reaction Ru(C6H6)(chd)* → Ru(cyclo[CH2CHCHCHCHCH])(C6H6)* + H* on Ru(0001) precovered with 7.5 NH per nm², 1.59 nm² cell, chd: 1,3-cyclohexadiene; harmonic transition-state theory on optB88-vdW//rev-vdW-DF2 (remark: the same calculation in rev-vdW-DF2 missed its lab check on clean surfaces' barriers; any barrier to entering the layer is left out; may be too fast, as any rise to the separated fragments isn't counted); log10(reaction probability per collision from the gas) at 300 °C, site blocking by the layer ignored: -4.0
structurally amorphous Ta2N, from a melt-quench simulation; GGA-PBEsol (remark: a learned potential made the glass); typical nearest-neighbour N–N separation: 2.75 Å; typical nearest-neighbour distance from N to Ta: 2.06 Å; typical nearest-neighbour Ta–Ta separation: 2.78 Å
gas-phase dissociation SiMe2(OiPr)⁻ → SiMe2⁻ + OiPr; ωB97M-V//ωB97X-D3(BJ) (remark: not checked against measurements); dissociation energy at 0 K: 4.42 eV
displacement of 3 H2O from [Ca(H2O)9]²⁺(aq) by C6H4O2²⁻(aq) to form [Ca(C6H4O2)(H2O)6](aq), ligand, in any protonation state: catecholate; r²SCAN-D4/SMD//B3LYP-D4 with no outer waters (remark: the same calculation in ωB97M-V/SMD missed its lab check; the method's mean absolute error on like measurements is 8.8 log units); log₁₀ K_bind (25 °C): 17.5
Ti–W pair (neutral atoms, isolated), lowest-lying state found, rV(r)/(Z_1Z_2) in atomic units; scalar-relativistic r²SCAN (remark: not checked against measurements; r2SCAN's free Ti atom has a configuration that isn't the lowest in CCSD(T); lacks spin-orbit coupling, which matters here); screening function φ(1.6 Å): 0.000104; screening function φ(1.8 Å): -0.000142; screening function φ(2 Å): -0.000213
reaction MoH(Cp)* → Mo(Cp)* + H* on β-Mo2N(001); non-spin-polarized r²SCAN+rVV10//rev-vdW-DF2 (remark: the same calculation in rev-vdW-DF2 missed its lab check; these minima needn't be the lowest); forward barrier height from the neighboring reactant-side minimum to the saddle point: 0.476 eV; reverse activation energy relative to the adjacent product-side local minimum: 0.188 eV
SiOCH model surface of methylated a-SiO2 (2.8 Si-CH3/nm², 1.4 OH/nm²), reaction C4H10O3P* + H2O → BuPO3H2 + OH* at a full inhibitor layer of butylphosphonic acid (bound by BuPO3H2 + OH* → PC4H10O3* + H2O; 0.7 per nm²), 1.45 nm² supercell; HSE06-D3(BJ)//r²SCAN+rVV10 (remark: r2SCAN+rVV10 missed its lab check on layers' densities and losses; one patch of a glass that a learned potential made; the products lie above the transition state; the saddle covers only an earlier part of the step; the slab may have a lower form); activation barrier relative to the adsorbed state: 0.67 eV; saddle-point energy relative to the isolated reactants: 0.17 eV
gas-phase ion-pair formation e⁻ + SiMe(OH)3 → SiMe(OH)2⁺ + OH⁻ + e⁻; r²SCAN-D4//ωB97X-D3(BJ) (remark: not checked against measurements); thermodynamic threshold energy at 0 K: 10.39 eV